{"formula": "CoSi", "sg": "P2₁3", "case": "bromine trapped by the cobalt vacancy, bromine with 7 Si and 6 Co in its coordination shell", "xc": "DFT (r2SCAN)", "ħω_min of the three Br normal modes (frozen host) [meV]": 16, "energy quantum of the second-highest of the three localised bromine vibrations with the host held fixed [meV]": 16, "highest of the three localised-mode energies of bromine (frozen host) [meV]": 27}
{"formula": "diamond(111), with one H on each top C atom, after adsorbing 2.3 H per nm²", "case": "0.88 nm² supercell", "xc": "r2SCAN+rVV10", "remark": "a rebuilt layer, which a real surface needn't reach; this method missed its lab check on level shifts", "shift of the vacuum level from the unmodified surface, relative to the potential deep in the slab [eV]": -0.09}
{"formula": "ZnTe", "case": "antimony atom occupying a zinc lattice site, charge state +1, free-carrier scattering neglected, defect concentration 1 × 10²⁰ cm⁻³", "xc": "PBEsol (partly with r2SCAN force constants) + T-matrix and Boltzmann transport", "remark": "the same calculation in r2SCAN missed its lab check on dopants that give free carriers; the defect's scattering is probably a little low; from a small supercell, whose images affect the defect strongly", "⟨τ_ph-def⁻¹⟩ at 0.5 THz [ns⁻¹]": 1.3, "⟨τ_ph-def⁻¹⟩ at 1 THz [ns⁻¹]": 170, "⟨τ_ph-def⁻¹⟩ at 1.5 THz [ns⁻¹]": 53, "⟨τ_ph-def⁻¹⟩ at 2 THz [ns⁻¹]": 39}
{"formula": "α-cristobalite SiO2(101) with 4.9 single silanols per nm²", "case": "band of the bend of OH bonded to Si (mixed with the rock of CH3 bonded to N; the higher in wavenumber of 2 such; one mode per cell) at the reacting site after the step O-HfCl3* + MeNH2 → O-HfCl2(NHMe)* + HCl (earlier: HfCl4 binds at O-H and loses Cl as HCl), 1.6 nm² cell", "xc": "DFT (PBEsol)", "remark": "such values missed their lab check in r2SCAN+rVV10; another conformer than in r2SCAN+rVV10; the product may have lower forms", "harmonic wavenumber [cm-1]": 1172}
{"formula": "lone Al adatom at a square-microfaceted A step on Re(0001)", "xc": "r2SCAN+rVV10", "remark": "this method missed its lab check on barriers", "energy barrier for adatom hops across the upper terrace [eV]": 0.138, "activation energy for adatom hopping along the foot of the step [eV]": 0.620, "step-down diffusion barrier via the hopping mechanism, relative to the upper-edge site [eV]": 0.373, "Ehrlich-Schwoebel (ES) barrier, hopping mechanism, as descent saddle minus terrace saddle [eV]": 0.282, "exchange barrier for interlayer transport down the step, measured from the upper-edge site [eV]": 0.465, "E_ES (exchange), descent saddle relative to terrace saddle [eV]": 0.375}
{"formula": "AlN(10-10) terminated by Al–NH₂ and N–H groups (one per surface Al and N, respectively)", "case": "reaction N-AlMeCl* + NH2 → N-AlCl(NH2)* + Me (ligand's substitution by a radical; following N-H* + AlMe2Cl → N-AlMeCl* + CH4; the grafted Al is bonded to one N and one NH2 of the surface), cell area 0.93 nm²", "xc": "r2SCAN+rVV10", "remark": "no other adsorption site was searched", "ΔZPE of adsorption prior to reaction [eV]": 0.03}
{"formula": "bare MgO(100) surface", "case": "surface Mg atom (bonded to 5 O, and to Cl of the adsorbate; level with the adsorbate-free surface's top heavy atom) beside the adsorbed product of the step Si2Cl6 → SiCl3* + SiCl3* (SiCl3 = trichlorosilyl), surface coverage 0.71 nm⁻²", "xc": "PBEsol ΔSCF on r2SCAN+rVV10 geometries", "remark": "its lab check passed, but had no case like this; its calibration, in a metal, may not carry over; the product may have lower forms", "Mg 2p3/2 core ionization energy (relative to the vacuum level of the surface with no adsorbate, calibrated using one experimental peak) [eV]": 53.88}
{"formula": "amorphous GaZnO_x (Ga/Zn = 1/1)", "case": "O atom (bonded to 2 Ga and 1 Zn; 2.48 Å from the defect) at interstitial H (charge -1; as H on metal; nearest metals Zn at 1.6 Å, Ga at 1.8 Å, Zn at 2.4 Å, Ga at 3.0 Å and Zn at 3.1 Å)", "xc": "LAK on r2SCAN geometries", "remark": "such values missed their lab check; a learned potential made the glass; usually not the lowest form at this charge", "¹⁷O C_Q [MHz]": 4.13}
{"formula": "unmodified gold (111)", "case": "ordered monolayer of the phosphonic acid C11H26NO3P (R-PO(OH)2 → RPO3H* + ½ H2, R = 11-aminoundecyl), surface density 3.92 molecules per nm², 2 in each cell", "xc": "rev-vdW-DF2", "remark": "this kind of calculation missed its lab check; such changes were mostly too negative; without the herringbone reconstruction", "ΔWF upon coating [eV]": -1.78}
{"formula": "Ni₃Si", "sg": "Pm-3m", "case": "vacancy-mediated migration of tantalum, occupying the Ni lattice site, associated with a missing Ni atom", "xc": "DFT (r2SCAN)", "Q_B(Ta, TS) from Bader charge analysis [e]": 1.26, "local magnetic moment on Ta in the transition state [Bohr magnetons]": 0, "saddle-point relaxation volume [Å^3]": 8.1, "shortest Ta–Ni separation in the transition-state geometry [angstrom]": 2.46, "shortest Ta–Si separation in the transition-state geometry [angstrom]": 2.58}
{"formula": "amorphous InGaZnO_x (In/Ga/Zn molar ratio 1/2/1)", "case": "O atom (bonded to 1 In, 1 Ga and 2 Zn; 3.15 Å from the defect) at an O vacancy (charge 0; the missing O was bonded to 1 In and 2 Ga; nearest metals Ga at 1.5 Å, Ga at 1.8 Å, In at 2.9 Å, In at 2.9 Å and Zn at 3.2 Å)", "xc": "LAK on r2SCAN geometries", "remark": "such values missed their lab check; a learned potential made the glass", "¹⁷O C_Q [MHz]": -2.08}
{"formula": "zinc-blende GaP", "sg": "F-43m", "case": "Si on Ga's site next to a vacancy of P, charge -1, spin 1/2, about C1 symmetry", "xc": "PBEsol on HSE06 geometries", "remark": "a lower, rearranged state exists", "N↑ − N↓ summed over all Ga atoms [electrons]": 0.55, "N↑ − N↓ summed over all P atoms [electrons]": 0.39, "N↑ − N↓ summed over all Si atoms [electrons]": 0.06}
{"formula": "HfC", "sg": "Fm-3m", "case": "Nb dissolved, rich limits from the elemental reference phases or the onset of spontaneous vacancy formation, neglecting secondary compound phases", "xc": "RPBE on r2SCAN geometries", "remark": "the same calculation in r2SCAN missed its lab check", "equilibrium E_a for Hf-vacancy-assisted diffusion from the ground-state site, Hf-rich [eV]": 12.98, "activation energy for Hf-vacancy-mediated diffusion at equilibrium under C-rich conditions, referenced to the most stable site [eV]": 11.86}
{"formula": "CuAu-type InGaAs₂", "case": "silver atom occupying a gallium lattice site, net spin moment: 1 μB for charge -1, 0 μB for charge -2", "xc": "HSE06 + one-dimensional multiphonon theory", "remark": "from an extrapolated curve; other routes probably dominate; depends on where the coupling is taken; such values missed their lab check badly, and real capture can be far faster", "hole trapping cross-section at room temperature, direct multiphonon mechanism, trap charge -2 before capture [cm²]": 1.2e-20, "hole trapping cross-section at 150 K, direct multiphonon mechanism, trap charge -2 before capture [cm²]": 8.5e-23, "hole trapping cross-section at 450 K, direct multiphonon mechanism, trap charge -2 before capture [cm²]": 2.4e-19, "direct multiphonon rate coefficient for hole capture at room temperature into the defect with initial charge q = -2 [cm³/s]": 2e-13, "E_a of the hole-capture cross-section σ_p(T) around 300 K (initial charge state q = -2) [eV]": 0.20}
{"formula": "In interstitial in a-CaMgSi₂O₆", "case": "+2 charge state, Fermi level at the middle of the gap, averaged over supercells using the most stable site in each", "xc": "DD-PBE0 on r2SCAN geometries", "remark": "not checked against measurements; a learned potential made the glass", "incorporation energy relative to an isolated In atom [eV]": -1.56}
{"formula": "diamond cubic Si", "sg": "Fd-3m", "case": "vacancy of Si next to interstitial Li, charge +1, spin 1, about C3v symmetry, nucleus: Si with 4 Si at 2.35 to 2.36 Å, 5.78 Å from the atom with the most spin, mean of 6 alike", "xc": "PBEsol on HSE06 geometries", "N↑ − N↓ in the atom's Voronoi cell [electrons]": 0.016}
{"formula": "monoclinic HfO2", "sg": "P21/c", "case": "Ca on Hf's site next to N on O's site, charge 0, spin 1/2, on the O site with 3 Hf at a mean 2.08 Å, about C1 symmetry, nucleus: O with 3 Hf at 2.05 to 2.12 Å, 2.53 Å from the atom with the most spin", "xc": "DD-PBE0 on HSE06 geometries", "isotropic ¹⁷O hyperfine constant A_iso [MHz]": -7.19, "¹⁷O anisotropic HFCC A_aniso (A∥ = A_iso + 2A_aniso) [MHz]": -5.31, "¹⁷O quadrupolar coupling constant C_Q [MHz]": -0.93, "N↑ − N↓ in the atom's Voronoi cell [electrons]": 0.029}
{"formula": "amorphous InGaZnO_x (In/Ga/Zn molar ratio 2/1/3)", "case": "In atom (neighbours O at 2.08, 2.10, 2.15, 2.23, 2.25 and 2.43 Å; nearest metal Zn at 2.83 Å; 2.58 Å from the defect) at interstitial H (charge +1; as a hydroxyl; nearest metals In at 2.6 Å, Ga at 2.6 Å, In at 2.7 Å, In at 3.1 Å and In at 3.2 Å)", "xc": "LAK ΔSCF on r2SCAN geometries", "remark": "not checked against measurements; a learned potential made the glass; includes a lasting rearrangement of the glass; without the cell's charged background, about 0.2 eV higher per unit of positive charge", "In 3d core-level shift (CLS) from the mean In binding energy in the pristine film [eV]": 0.06}
{"formula": "Ge/Ce co-substituted Pca2₁ Hf₀.₅Zr₀.₅O₂ (Ge on 3.12% of cation sites, Ce on 3.12% of cation sites)", "case": "unstressed, disorder represented by a single Hf₁₅Zr₁₅GeCeO₆₄ quasirandom cell", "xc": "HSE06 on r2SCAN+rVV10 geometries", "remark": "not checked against measurements", "calculated E_g (counting any defect levels) [eV]": 4.00}
{"formula": "amorphous In-Ga-Zn oxide (In:Ga:Zn = 2:1:2)", "case": "O atom (bonded to 2 Ga and 1 Zn; 2.12 Å from the defect) at an O vacancy holding two H (charge +2; as one H on metal and a hydroxyl; the missing O was bonded to 2 In and 1 Zn; nearest metals In at 1.8 Å, Zn at 2.5 Å, Zn at 2.7 Å, In at 2.8 Å and Zn at 3.2 Å)", "xc": "LAK on r2SCAN geometries", "remark": "such values missed their lab check; a learned potential made the glass; the structure isn't a minimum in HSE06; includes a lasting rearrangement of the glass", "¹⁷O C_Q [MHz]": 4.32}
{"formula": "rhombohedral Sb₂Te₃", "case": "tantalum atom occupying an antimony lattice site, chemical potentials referenced to the elemental phases", "xc": "hybrid DFT (HSE06)", "remark": "an unsure finite-size correction; a hybrid suits this metal reservoir poorly; not checked against measurements", "formation energy for E_F in the middle of the band gap [eV]": -0.02, "defect formation energy at the valence band maximum (q = +2) [eV]": -0.50, "defect formation energy at the valence band maximum (q = +1) [eV]": -0.21}
{"formula": "hydroxylated wz-ZnO(0001) (5.6 μ-OH nm⁻²)", "case": "Cl atom (bonded to Si; accepting an H bond from O) of intact adsorbed SiHCl3, surface coverage 0.92 nm⁻²", "xc": "PBEsol ΔSCF on r2SCAN+rVV10 geometries", "remark": "not checked against measurements; the slab has an unscreened polarization field; at best metastable, as a reacted form is lower; a bond of the surface opens", "Cl 2p3/2 core-level shift (CLS) from the line of Cl bound to Si in gas-phase SiHCl₃ [eV]": -4.38}
{"formula": "amorphous In-Ga-Zn oxide (In:Ga:Zn = 4:1:1)", "case": "Zn atom (bonded to 4 O; 3.83 Å from the defect) at an O vacancy (charge 0; the missing O was bonded to 4 In; nearest metals In at 1.6 Å, In at 1.9 Å, In at 2.0 Å, In at 2.7 Å and In at 3.6 Å)", "xc": "DFT (r2SCAN)", "remark": "not checked against measurements; a learned potential made the glass; with the core hole its sign may differ", "initial-state contribution to the Zn 1s binding energy shift from the average over Zn atoms in the defect-free film [eV]": 0.02, "Zn 1s binding energy shift in the initial-state approximation, relative to the same atom without the defect [eV]": 0.03}
{"formula": "W_Co at the Si-terminated CoSi₂(111)/N-terminated WC-type TaN(0001) coincidence interface", "case": "solute occupying an Co site 0.6 Å from the interface plane, one per 0.86 nm², surface cells matched 7:12, rotated by 10.9°, TaN strained -2.2% and -2.2%", "xc": "DFT (r2SCAN)", "remark": "not checked against measurements; an idealized interface, with no sites tried inside the TaN; a lower structure may exist; the clean interface may be only metastable", "segregation energy from its most stable form, off the lattice sites beside an empty Co site, in bulk CoSi2 (negative if bound) [eV]": -2.53}
{"formula": "Si dangling bond (Ge, O, Si back bonds) near the interface in HfO₂/SiO₂/Si₀.₅Ge₀.₅(001) strained to match Si", "case": "0.7 Å into the Si0.5Ge0.5 from interface 1, the upper (001) face of Si0.5Ge0.5 against SiO2, total charge 0, reaction: Si• + HCl → Si-Cl + H", "xc": "r2SCAN+rVV10", "remark": "one path at one site in one model; not checked against measurements", "ΔE_rxn (separated reactants → separated products) [eV]": 0.39}
{"formula": "aqueous cleavage of the Ge-O bond of GeH2(GeH3)-OH (a cluster model of germanium) by water", "case": "3 additional explicit water molecules, pure water, associative mechanism", "xc": "PBE0-D3(BJ)/SMD//B3LYP-D4", "remark": "this method missed its lab check", "G(reactant complex) − G(separated reactants) at 25 °C [kJ mol⁻¹]": 10.3, "Gibbs free energy change for forming the intermediate adduct from the separated reactants at 25 °C [kJ mol⁻¹]": 97.1, "relative free energy of the product complex (PC) at 25 °C, with the sum of the isolated reactants set to zero [kJ mol⁻¹]": 12.6}
{"formula": "clean NiSi(010) (Pnma setting, b the shortest axis)", "case": "I atom (bonded to 2 Ni of the surface) of reacted TiI4 (split into I2Ti (on Ni and Si), I (on Si) and I (on Ni)), surface coverage 0.89 nm⁻²", "xc": "PBEsol ΔSCF on r2SCAN+rVV10 geometries", "remark": "its lab check passed, but had no case like this; the thin slab distorts; the surface is metastable, as it has a lower form; other products may be lower", "binding energy of the I 3d5/2 photoemission line (zero at the Fermi level, calibrated using one measured line) [eV]": 619.03}
{"formula": "amorphous InGaZnO_x (In/Ga/Zn molar ratio 1/1/2)", "case": "Zn atom (bonded to 4 O; 2.99 Å from the defect) at interstitial H (charge +1; as a hydroxyl; nearest metals Ga at 2.5 Å, In at 2.6 Å, In at 2.7 Å, Ga at 2.9 Å and Zn at 3.0 Å)", "xc": "DFT (r2SCAN)", "remark": "such values missed their lab check; a learned potential made the glass", "⁶⁷Zn quadrupolar coupling constant C_Q [MHz]": -11.3, "quadrupolar asymmetry": 0.83}
{"formula": "InAlP₂ in the P-4m2 structure with 3.12% substitution of In by C (3.4×10²⁰ cm⁻³)", "case": "ordered (non-random) alloy, ordered array of neutral dopants, undoped-host r2SCAN cell, site point group Cs, SOC off", "xc": "TASK on r2SCAN geometries", "remark": "not checked against measurements; another form is close in energy, and other methods may prefer it; other states lie between the host-like edges; the band edge that is followed isn't the host's outermost in this method", "calculated E_g(doped) − E_g(undoped), taken between host-like band edges [eV]": 0.012}
{"formula": "protolysis of Nb(N(CH₃)₂)5 by CH₃OH in the gas phase, giving Nb(N(CH₃)₂)4(CH₃O) and HN(CH₃)₂", "xc": "ωB97M-V//ωB97X-D3(BJ)", "remark": "this method missed its lab check on transition metals' reaction enthalpies", "reaction enthalpy ΔH_r (298 K) [kJ mol⁻¹]": -56.7, "Δ_rG(100 °C, 1 bar) [kJ mol⁻¹]": -68.2, "Δ_rG(200 °C, 1 bar) [kJ mol⁻¹]": -70.5, "Δ_rG(300 °C, 1 bar) [kJ mol⁻¹]": -72.5, "Δ_rG(400 °C, 1 bar) [kJ mol⁻¹]": -74.4}
{"formula": "Fe_1 on Ru(0001)", "xc": "transition-state theory on PBEsol with r2SCAN+rVV10's prefactor", "remark": "the same calculation in r2SCAN+rVV10 missed its lab check on barriers", "jump rate per path along the easiest diffusion direction at 25 °C [s⁻¹]": 2e+07, "jump rate per path along the easiest diffusion direction at 100 °C [s⁻¹]": 2.1e+08, "jump rate per path along the easiest diffusion direction at 250 °C [s⁻¹]": 3.2e+09, "jump rate per path along the easiest diffusion direction at 400 °C [s⁻¹]": 1.5e+10}
{"formula": "amorphous GaZnO_x (Ga/Zn = 5/1)", "case": "hydroxyl's O at an O vacancy holding two H (charge +2)", "xc": "LAK ΔSCF on r2SCAN geometries", "remark": "a learned potential made the glass", "site-to-site variation (1σ) in the O 1s core-level shift across 8 sites [eV]": 0.49}